Calculated properties

According to r2SCAN+D3(BJ)-ATM, monoclinic TiMoS2SeTe (Pm) (remark: doubtful: it includes the strain energy of another functional's geometry) has an energy of mixing from Mo2S2SeTe and Ti2S2SeTe in the Pm structure of 40.66 meV/atom.